Computed values

At the HSE06 level, interstitial H in amorphous In-Sn-Zn oxide (In:Sn:Zn = 1:1:1) (Fermi level at the conduction band minimum, against ½H2) (remark: a learned potential made the glass; not checked against measurements) shows a standard deviation over sites of the formation energy (charge +1) of 0.19 eV and a standard deviation over sites of the formation energy (charge -1, counting only the hydride at -1) of 0.54 eV.
According to G0W0@ωB97X-D3(BJ)//ωB97X-D3(BJ), gaseous InMe2(NSi2H6) (name: (disilylamido)dimethylindium) (remark: not checked against measurements) has a binding energy of occupied level 2 (counted from the highest, with levels of like energy grouped) of 9.9 eV, a binding energy of occupied level 3 (counted from the highest, with levels of like energy grouped) of 10.2 eV, a binding energy of occupied level 4 (counted from the highest, with levels of like energy grouped) of 11.7 eV, a binding energy of occupied level 5 (counted from the highest, with levels of like energy grouped) of 12.1 eV, a binding energy of occupied level 6 (counted from the highest, with levels of like energy grouped) of 12.4 eV and a binding energy of occupied level 7 (counted from the highest, with levels of like energy grouped) of 12.8 eV.
According to r2SCAN, a Zn atom (bonded to 4 O at 1.91 to 2.09 Å) in amorphous ternary oxide containing gallium and zinc in a mole ratio of 1 to 2 (quenched structure 5, no defects) (remark: such values missed their lab check; a learned potential made the glass) has a quadrupole coupling C_Q of ⁶⁷Zn of -14.1 MHz and a field-gradient asymmetry η of 0.87.
According to optB86b-vdW on r2SCAN geometries, interstitial iron diffusion in Ti2AlN (space group P63/mmc) has a magnetic moment of Fe (in the lowest state) of 0.9 μB.
According to HSEsol, a phosphorus–aluminum defect pair (P_Si–Al_Si) in zirconium orthosilicate (ZrSiO4) (space group I41/amd) (most favourable atomic arrangement for each defect charge) (remark: not checked against measurements) has a relaxation volume (charge 0) of 2.7 Å³, a slope of the formation energy with tensile biaxial strain in the (001) plane (charge 0) of -28 meV/% and a slope of the formation energy with tensile strain under uniaxial stress along [100] (charge 0) of -13 meV/%.
At the DD-r2SCAN level, a carbon–arsenic defect pair (C_O–As_Si) in low quartz (silicon dioxide) (μ_tot(q = -1) = 0 μB, μ_tot(q = -2) = 1 μB, q = -1 in a metastable atomic configuration) (remark: it has rearranged away from the named sites; one charge is never the lowest (negative U); the pair isn't bound at some charges; such barriers missed their lab check, and real ones can be far lower) shows a classical capture barrier from the configuration-coordinate curves (electron capture at charge -1) of 0.24 eV.
According to PBEsol on HSE06 geometries, an O vacancy with added Cl (charge +3; 0.5 Å into the amorphous SiO2 from the interface; nearest its centre are Cl at 0.0 Å, O at 1.7 Å and O at 2.4 Å) in a stack of (100)-oriented orthorhombic Hf0.5Zr0.5O2 on amorphous SiO2 (remark: atoms' shifts narrowly missed their lab check; one small model of the interface; the alloy is an ordered stand-in) has an initial-state O 1s binding-energy shift caused by the defect (one atom 1.7 Å from the defect's centre) of 3.90 eV, an initial-state O 1s binding-energy shift caused by the defect (one atom 2.4 Å from the defect's centre) of 1.36 eV, an initial-state O 1s binding-energy shift caused by the defect (one atom 2.7 Å from the defect's centre) of 0.75 eV, an initial-state Hf 4f binding-energy shift caused by the defect (one atom 2.7 Å from the defect's centre) of 0.54 eV, an initial-state Si 2p binding-energy shift caused by the defect (one atom 3.0 Å from the defect's centre, the lower in value of 2 sorts there) of 0.87 eV and an initial-state Si 2p binding-energy shift caused by the defect (one atom 3.0 Å from the defect's centre, the higher in value of 2 sorts there) of 1.52 eV.
According to r2SCAN, Ru (space group Fm-3m) (in compression along [111], other stresses relaxed) (remark: past the first instability in r2SCAN) has a transverse strain (perpendicular to the load and to [1-10], at 6% compressive strain) of 1.4 %, a transverse strain (perpendicular to the load and to [1-10], at 8% compressive strain) of 2.1 %, a transverse strain (perpendicular to the load and to [1-10], at 10% compressive strain) of 3.0 %, a transverse strain (perpendicular to the load and to [1-10], at 12% compressive strain) of 4.0 %, a transverse strain (perpendicular to the load and to [1-10], at 14% compressive strain) of 5.5 % and a transverse strain (perpendicular to the load and to [1-10], at 15% compressive strain) of 6.5 %.
At the DD-PBE0 on r2SCAN geometries level, one extra Sn atom in phosphosilicate glass whose P:Si atomic ratio is 1:8 (EF − E_VBM = Eg/2) (remark: not checked against measurements; the glass is a bond-switching model; no lower charge was tried) shows a most stable charge state of 2 e.
At the r2SCAN ΔSCF on HSE06 geometries level, a Si atom (bonded to 3 Si at 2.32 to 2.36 Å and 1 Ge at 2.41 Å; 3.8 Å from the defect's centre; 7.7 Å into the Si0.75Ge0.25 from the interface) at a Ge vacancy (charge -2; 7.7 Å into the Si0.75Ge0.25 from the interface) in a stack of SiO2 on Si0.75Ge0.25(001) strained to Si (remark: atoms' shifts narrowly missed their lab check; one small model of the interface; the alloy is an ordered stand-in; the frozen core made Si's shifts 12% too large in test molecules) shows a core-level Si 2p binding-energy shift (relative to the mean line inside the Si0.75Ge0.25 without the defect) of -0.80 eV.
At the rev-vdW-DF2 level, the CC(O)CO* fragmentation step giving CCO* + CO* on an Ir(100) slab (remark: this method missed its lab check) shows an activation barrier from the adsorbed reactant of 0.15 eV.
According to HISS, a vacant aluminum site (Va_Al) in rhombohedral lanthanum aluminum oxide (net magnetization 3 μB (q = +2), 2 μB (q = +1)) (remark: the same atoms are lower as another defect; the spin is unsure; from an extrapolated curve; such barriers missed their lab check, and real ones can be far lower) has a classical capture barrier from the configuration-coordinate curves (electron capture at charge +2) of 1.89 eV.